Simulation summary

With DFT (r2SCAN), we obtain for Pb3HgS2Se2 (R3m) a ΔE<sub>f</sub> of -0.52 eV per atom.
Calculations on AuCuIn<sub>2</sub>Te<sub>4</sub> (I-4) with r2SCAN+D3(BJ) yield a ΔE<sub>f</sub> of -0.29 eV per atom.
With DFT-PBEsol, we obtain for Y5N (C2/m) a lattice parameter a of 6.018 Å, a unit-cell edge length b of 3.474 Å, a unit cell dimension c of 14.81 Å, a D<sub>calc</sub> of 4.963 g/cm^3, an average nearest-neighbour interatomic distance of 2.939 Å and an average distance from N to its 6 nearest neighbors of 2.403 Å.
With DFT-PBEsol, we obtain for Mg<sub>4</sub>O<sub>3</sub>S (I-42m) (at 12 GPa) a calculated bandgap of 3.78 eV.
Calculations on Sc<sub>3</sub>TaO<sub>7</sub> (C222<sub>1</sub>) with DFT-PBEsol yield a min. optical phonon freq. at Γ (imag. as negative) of -63.87 cm^-1, an orientationally averaged electronic relative permittivity ε<sub>r</sub>,∞ of 5.151 and a zero-frequency electronic refractive index (directional average) of 2.270.
Calculations on ZrPbPtS<sub>6</sub> (P3m1) with rVV10 (remark: doubtful: the gap is so narrow that the bands may be crossed or inverted) yield a calculated direct band gap of 0.876 eV.
Calculations on CoZn<sub>2</sub> (P-3m1) with DFT (r2SCAN) yield a net magnetic moment μ of 0.54 μB per atom.
Calculations on Mg<sub>2</sub>Zn<sub>2</sub>Se<sub>3</sub>S (Pc) with hybrid DFT (HSE06) yield an excess enthalpy over a mechanical mixture of Pna21 MgZnS<sub>2</sub> and Pna21 MgZnSe<sub>2</sub> of 2.003 meV/atom.
With hybrid DFT (HSE06), we obtain for Cd<sub>5</sub>SSe<sub>3</sub>Te (R3m) (at 2 GPa) a calculated bandgap of 0.87 eV.
With DFT-PBEsol, we obtain for SrAl (R-3m) a ρ × λ parallel to the c axis of 56.06 10⁻¹⁶ Ω m².
With hybrid DFT (HSE06), we obtain for Ta<sub>3</sub>Cr (P4/mmm) (+2% (100) biaxial strain, out-of-plane dimension fixed) (remark: without LO-TO splitting) a maximum zone-center phonon frequency (no LO-TO splitting) of 261 cm^-1.
With DFT-PBEsol, we obtain for InGaAsSb (P4mm) (+1.5% biaxial strain parallel to (001)) a resistivity–mean free path product in the basal plane of 11.16 10⁻¹⁶ Ω m², a ρ × λ parallel to the c axis of 49.71 10⁻¹⁶ Ω m², a total energy per atom referenced to zero strain of 3.030 meV/atom and an average in-plane normal stress (+ tensile, − compressive) of 1.318 GPa.